DFT results

(010)-oriented orthorhombic CsN4Ni20 surface [Cmmm]; RPBE; surface energy γ 0.2 J/m²
monoclinic Cr3MnO6 [P21]; r2SCAN; density 5.24 g/cm³; E_hull (compound itself excluded from the hull) 31 meV/atom; cohesion energy 5.39 eV/atom
Rb2Mg7Mo12O32 [P-3m1]; r2SCAN; modulus of elasticity in shear 39 GPa; elastic modulus 107 GPa
(310)-oriented tetragonal B2Ir5MnZr2 surface [P4/mbm]; r2SCAN; surface energy γ 2.6 J/m²
ScTa3O9 [Pmc21]; r2SCAN; formation enthalpy -3.2 eV/atom
monoclinic As3GeV2 [C2/m]; r2SCAN; formation enthalpy -0.3 eV/atom
MgAlSbSe [Pca21]; r2SCAN+rVV10; V/N 28 Å³/atom
MnP-type nickel germanide; PBEsol; bulk elastic modulus 156 GPa
orthorhombic BiLi7Se2 [Immm], neutral missing Se atom, Se-rich; r2SCAN; defect formation energy 4.7 eV
SnP2O7 [P63/m], (10-10) surface; band alignment in G0W0 (on r2SCAN's bands); quasiparticle ionisation energy (IE) from G_0W_0 10.78 eV; depth of the G0W0 conduction band minimum below the vacuum level at the most stable surface 2.75 eV
Y2ScNi [Pnma]; r2SCAN; net spin moment 0.0 μ_B/atom
SbSBr [Pnma], (001) surface; r2SCAN+rVV10; surface energy γ 0.3 J/m²